At the DFT (LDA) level, vanadium ditelluride [P6̄m2] shows a net magnetic moment μ of 0.27 μ_B/atom.
According to SCAN+rVV10, Al₃Np [Pm3̄m] (+3% uniaxial deformation along [110]) (remark: not the ground state) has a net magnetic moment μ of 1.05 μ_B/atom.
At the DFT-r2SCAN level, ErMoO₄ [I4₁/amd] (remark: doubtful) shows a net magnetic moment μ of 0.33 μ_B/atom.
At the TASK level, Fe₇Ge [I4/mmm] shows a net magnetic moment μ of 2.38 μ_B/atom.
At the WC level, FeMnWZn [F4̄3m] shows a net magnetic moment μ of 0.22 μ_B/atom.
At the PBEsol+U level, Au₃GdLi₂ [P4/mmm] shows a net magnetic moment μ of 1.24 μ_B/atom.
According to revTPSS, manganese selenate [Cmcm] (ε_biax = -2.25% in the (001) plane) has a net magnetic moment μ of 0.83 μ_B/atom.
According to WC, Au₄Mo [C2/m] has a net magnetic moment μ of 0.00 μ_B/atom.
At the DFT-r2SCAN level, GdKTe₂ [R3̄m] shows a net magnetic moment μ of 1.75 μ_B/atom.
At the LDA+U level, Ba₂MnO₃ [P3̄m1] (8 GPa) shows a net magnetic moment μ of 0.83 μ_B/atom.
According to MS-B86bl, Al₇Fe₂NiRu₄ [C2/m] has a net magnetic moment μ of 0.20 μ_B/atom.
At the BLYP level, Fe2C [I4/mcm] (at 4 GPa) shows a net magnetic moment μ of 1.14 μ_B/atom. When Fe2C (ε) at ambient pressure is measured, the saturation moment per atom is 1.15 μB.
According to AM05+SOC, manganese disilicide [Fm3̄m] has a net magnetic moment μ of 0.53 μ_B/atom.
According to DFT-HSE06, Ni3O8 [R-3] has a net magnetic moment μ of 0.36 μ_B/atom.
According to DFT-r2SCAN, Cu2CoAl3 [P4/mmm] has a net magnetic moment μ of 0.12 μ_B/atom.
According to DFT-HSE06, CaCoSb₂ [P4/nmm] (8 GPa) has a net magnetic moment μ of 0.44 μ_B/atom.
According to DFT-r2SCAN, CeCu2BiO2Se2 [P4mm] has a net magnetic moment μ of 0.12 μ_B/atom.
According to DFT-PBEsol, FeGa₂Ti₂ [P4/mbm] has a net magnetic moment μ of 0.17 μ_B/atom.
According to r2SCAN+SOC, B₃C₂Gd₂ [Cmmm] (+0.75% uniaxial deformation along [001]) has a net magnetic moment μ of 2.05 μ_B/atom.
According to MS1, CeIrSn₃ [I4mm] has a net magnetic moment μ of 0.21 μ_B/atom.
At the DFT-r2SCAN level, CrNZr₂ [P6₃/mmc] (remark: not the ground state) shows a net magnetic moment μ of 0.62 μ_B/atom.
According to DFT-r2SCAN, ReNiSn [P-43m] has a net magnetic moment μ of 0.31 μ_B/atom.
At the revTPSS level, Co₅Fe₇NiPt [P4mm] shows a net magnetic moment μ of 2.15 μ_B/atom.
At the DFT-PBEsol level, CoLaNi₄ [Cmmm] shows a net magnetic moment μ of 0.42 μ_B/atom.